cubic CoAg (Pm-3m, #221) by GGA-PBE → magnetic moment 0.81 μB per atom
monoclinic ordered Ga0.5In1.5O3 (Cm, #8) by GGA-PBEsol → volume 12.7 Å³ per atom
rhombohedral Co4NiSi10 (R-3m, #166) by SevenNet-0 (machine-learned potential) → bulk modulus 154 GPa
cubic TaO (Pm-3m, #221) by MACE-MPA-0 (machine-learned potential) → shear modulus (Hill average) 93.63 GPa, Young's modulus (Hill average) 247.2 GPa, elastic constant C11 369.4 GPa, elastic constant C12 159.3 GPa, elastic constant C44 86.70 GPa, Poisson's ratio (Hill average) 0.320
ScNbO4 (P-4m2) by GGA-PBE (remark: without LO-TO splitting) → highest zone-center phonon 636 cm⁻¹
rhombohedral CoCu (R-3m, #166) by vdW-DF-C09 → magnetic moment 0.74 μB per atom
cubic W2Pt (Fm-3m, #225) by r²SCAN → lowest optical phonon at the zone centre (negative if imaginary) 129.3 cm⁻¹
anatase TiO2 (I41/amd), -1.5% biaxial strain in the (001) plane by r²SCAN0 → theoretical smallest direct gap 5.194 eV; vs lab value: unstrained TiO2 (anatase, I41/amd): smallest direct gap 3.5 eV